According to DFT-r2SCAN, lithium iron sulfide (C2/m) has a density of 2.89 g/cm³, an energy above competing phases of 121 meV/atom and a cohesive energy of 3.75 eV/atom.
At the r2SCAN+U level, Ag3MnO4 (P-43n) shows a density of 6.58 g/cm³.
At the r2SCAN+rVV10 level, Na2CuP (P6_3/mmc) shows a density of 3.27 g/cm³, an energy above competing phases of 124 meV/atom and a cohesive energy of 2.81 eV/atom.
At the r2SCAN+rVV10 level, Hg2CdO3 (Ama2) shows a density of 10.12 g/cm³ and a cohesive energy of 2.62 eV/atom.
According to r2SCAN+U, LaCrTeO6 (P312) has a density of 5.70 g/cm³ and an energy above competing phases of -33 meV/atom.
At the r2SCAN+rVV10 level, MgGa2S4 (I-4) shows a density of 3.17 g/cm³, an energy above competing phases of 13 meV/atom and a cohesive energy of 3.96 eV/atom.
According to r2SCAN+U, CrSO4 (C2/c) has a density of 3.29 g/cm³ and an energy above competing phases of 130 meV/atom.
At the DFT-r2SCAN level, YbPo2 (I4/mcm) shows a density of 9.83 g/cm³, a cohesive energy of 3.10 eV/atom and a states at Fermi level of 0.38 per eV per atom.
According to DFT-r2SCAN, Sr3CaMn2FeO10 (I4mm) has a density of 5.30 g/cm³, an energy above competing phases of 27 meV/atom, a cohesive energy of 5.34 eV/atom and a states at Fermi level of 0.07 per eV per atom.
At the DFT-PBE level, Ta4Cu5Al3 (Amm2) shows a density of 10.77 g/cm³, an energy above competing phases of 18 meV/atom, a cohesive energy of 5.23 eV/atom and a states at Fermi level of 1.01 per eV per atom.
According to DFT-r2SCAN, NiMnS2 (R-3m) has a density of 4.55 g/cm³ and a cohesive energy of 4.09 eV/atom.
At the r2SCAN+U level, Pb2VTcO6 (P4/nbm) shows a density of 8.96 g/cm³ and an energy above competing phases of 51 meV/atom.
At the DFT-r2SCAN level, Ca2Ni3Ge (R-3m) shows a density of 5.72 g/cm³, an energy above competing phases of 64 meV/atom, a cohesive energy of 3.98 eV/atom and a states at Fermi level of 0.56 per eV per atom.
According to DFT-HSE06, SmCrTeO6 (P-31c) has a density of 6.20 g/cm³ and an energy above competing phases of -25 meV/atom.
At the r2SCAN+rVV10 level, Ba5PbP2 (C2/c) shows a density of 5.08 g/cm³, an energy above competing phases of 8 meV/atom and a cohesive energy of 3.72 eV/atom.
At the DFT-PBE level, TmCuP2Se6 (P31c) shows a density of 4.46 g/cm³ and an energy above competing phases of 0 meV/atom.